Computed values

tetragonal Fe1 Na1 O2 in I-42d, #122 / r²SCAN+U+rVV10 / energy above the convex hull of competing phases: 38 meV/atom